{"compound": "c-BN", "system": "Cr substituting for B (CrB), charge -2, spin 5/2, about Td symmetry, nucleus: N with 4 B at 1.56 to 1.57 Å, 4.69 Å from the atom with the most spin, mean of 4 alike", "method": "r2SCAN on HSE06 geometries", "¹⁴N quadrupole coupling constant e²qQ/h [MHz]": 0.06, "Voronoi spin population of the atom [electrons]": 0.002}
{"compound": "wurtzite AlN", "space_group": "P63mc", "system": "C on N's site next to Mg on Al's site, charge 0, spin 1, about Cs symmetry, nucleus: N with 4 Al at 1.89 to 1.90 Å, 2.94 Å from the atom with the most spin", "method": "r2SCAN on HSE06 geometries", "remark": "the ground state is unsure", "¹⁴N quadrupole coupling constant e²qQ/h [MHz]": 0.17, "Voronoi spin population of the atom [electrons]": 0.043}